DFT results

DFT-r2SCAN run on Ba8AcZn3Ta6O27 in P-31m, #162, point defect V_O⁰, oxygen chemical potential at its upper limit finished: energy of formation = 5.79 eV
an independent-particle absorption spectrum (r2SCAN+rVV10, shifted to HSE06's gap) run on K5LiIn2NHS5 in P1, #1, gap: HSE06, wavelength: 589, thickness: 500 finished: calculated absorption onset relative to the band gap = 0.13 eV, index of refraction n for 589 nm light = 2.00, birefringence Δn at 589 nm = 0.056
DFT-HSE06 run on C6H12P6O2N8Cl6 in P-1, #2 finished: calculated band-gap energy = 5.52 eV
r2SCAN+rVV10 run on AsS2 in P21, #4 finished: cell volume per atom = 22.7 Å^3/atom
DFT-r2SCAN run on LiBiMg7Sn3O16 in P1, #1 finished: shear modulus μ = 67 GPa, modulus of elasticity = 171 GPa
r2SCAN+U run on K2Ni2Si2O7 in C2/m, #12 finished: volumetric mass density = 3.37 g/cm^3, formation energy with respect to competing phases = 63 meV/atom
DFT-r2SCAN run on CaGa2Sb2 in R-3m, (10-11) surface finished: workfunction = 3.79 eV
DFT-r2SCAN run on Ca3YO4 in Pm-3m, #221 finished: volumetric mass density = 4.15 g/cm^3, formation energy with respect to competing phases = 77 meV/atom, energy of cohesion = 5.86 eV per atom, total density of states (TDOS) at E_F = 0.18 per eV per atom
r2SCAN+rVV10 run on CdZn3O4 in Pmn21, (010) surface finished: surface energy γ = 1.17 J/m^2
r2SCAN+U run on Ba2ScMoO6 in I4/mmm, #139 finished: heat of formation = -3.12 eV per atom
DFT-r2SCAN run on InRh12Sb10Se13 in P3, (10-11) surface (remark: on the InSbSe4 side of (10−11), with the saddle 0.59 eV below the gas) finished: r2SCAN activation energy for H2 dissociation from the gas phase = 0 eV
HSEsol run on K2Gd2Y2O3NI5 in C2/m, #12 finished: calculated band gap with SOC = 2.30 eV, volumetric mass density = 5.36 g/cm^3, formation energy with respect to competing phases = 96 meV/atom